DFT results

Task: estimate the r²SCAN result for La2Pd4AuAs3 (P-4m2).
Answer: ⟨ε_2^inter⟩ (800–2500 nm) 27